Calculated properties

Ba2SrO3 (barium strontium oxide) [P-3m1]; PBEsol; electron effective mass 0.51 electron masses
MgCd2HgSe4 [P3m1]; r2SCAN; electron effective mass 0.09 electron masses
InGaAlP2As [Cm]; r2SCAN+D4; electron effective mass 0.14 electron masses
ScSb3SeTe5 [R3m]; PBEsol; electron effective mass 0.18 electron masses
In3GaAlP5 [Cm]; r2SCAN+D3(BJ)-ATM; electron effective mass 0.12 electron masses
LaY3Ag4Te8 (lanthanum yttrium silver telluride) [P1]; r2SCAN; electron effective mass 0.66 electron masses
Hg3GeO4 [P1]; rVV10; electron effective mass 0.60 electron masses
BaInSiH [P3m1]; vdW-DF-C09; electron effective mass 0.30 electron masses
K2CdSiSe4 [I-4]; rev-vdW-DF2; electron effective mass 0.26 electron masses
Mg2CdZnO4 (magnesium cadmium zinc oxide) [R3m]; r2SCAN+D3(BJ); electron effective mass 0.30 electron masses
CaCdSn3O8 (calcium cadmium tin oxide) [Cm]; LDA; electron effective mass 0.28 electron masses
MgAg2GeSe4 [I-4]; vdW-DF3-opt1; electron effective mass 0.07 electron masses